According to r2SCAN meta-GGA, Sc₂MgRh₄Al (P4/mmm) (remark: metallic, and in good metals electrons carry most of the heat) has a K/μ of 2.06, a longitudinal speed of sound of 5.87 km/s, a vt of 3.19 km/s, a Debye velocity of 3.56 km/s, a Debye temperature θD of 427 K and a glass limit of κ_lat of 1.1 W/(m K).
At the r2SCAN+rVV10 level, the 119Sn Mössbauer spectrum of Sn4SI6 (C2/m) shows an average Mössbauer isomer shift (IS) referenced to CaSnO₃ or SnO₂ of 3.81 mm/s.
According to r2SCAN+U, FeAlF5 (Immm) has a rate of change of the band gap with pressure of -6.3 meV/GPa, a calculated slope of Eg versus the natural logarithm of volume of 0.69 eV, a calculated slope of the minimum direct gap vs. ln(V/V0) of 0.62 eV, a log-log slope of magnetic moment versus volume of 0.02 and a K of 109 GPa.
At the r2SCAN meta-GGA level, Zr₃TaC₂N₂ (R3̄m) shows a formation enthalpy of -1.43 eV per atom.
According to r2SCAN meta-GGA, Rh₆AuIn₅ (Cmmm) has an absorption cross section per unit volume of a small sphere in water from 400 to 700 nm of 19 μm²/μm³ and an absorption cross section per unit volume of a small sphere in water from 700 to 1350 nm of 5.5 μm²/μm³.
According to r2SCAN meta-GGA, Sc₂CoAgC (P4/mmm) has a Vzz at the Sc nucleus of -7.07 ×10²¹ V/m², a scandium electric field gradient (EFG) asymmetry parameter of 0.24, an unsigned quadrupole coupling constant (QCC) of Sc of 37.6 MHz, a frequency of the uppermost Sc NQR line of 8.01 MHz, a Vzz at the Co nucleus of -7.74 ×10²¹ V/m² and a cobalt electric field gradient (EFG) asymmetry parameter of 0.00.
According to r2SCAN meta-GGA, La₃Zn₂Si₂ (Immm) has a C44 of 34.4 GPa, a C55 of 40.6 GPa and a C66 of 53.6 GPa.
According to r2SCAN+rVV10, C₁₀H₁₂N₄O₅ (P1̄) has a splitting of the top two valence bands of 0.00 eV.
At the r2SCAN+U shifted to the HSE06 gap level, Rb₂CeMnO₄ (P2/m) shows a long-wavelength index of refraction of 1.92, an electronic part of the relative permittivity (εel) of 3.70, a real part of the complex refractive index at 589 nm of 1.98, a static electronic birefringence of 0.169, a birefringence value (Δn) at λ = 589 nm of 0.205 and an Abbe coefficient of 19.
According to r2SCAN+U, CoV2O6·4H2O (C2/c) has a width of the fully spin-polarized energy window below the VBM of 0.34 eV and a width of the fully spin-polarized energy window above the CBM of 0.00 eV.
At the r2SCAN+rVV10 level, phosphoric acid (H₃PO₄) (P2₁/c) shows an effective electron mass in the b direction of 0.51 m_0, an electron effective mass m* along a direction tilted 19° from the reciprocal axis a* of 0.53 m_0 and an electron mass 19° off the c-axis of 0.55 m_0.
According to r2SCAN meta-GGA, Co₂Zr₃B₂N₃ (I4/mmm) has a Co 3d partial density of states at the Fermi level per eV per Co atom of 0.95, a Zr 4d partial density of states at the Fermi level per eV per Zr atom of 0.51, a B 2p partial density of states at the Fermi level per eV per B atom of 0.072 and a N 2p partial density of states at the Fermi level per eV per N atom of 0.10.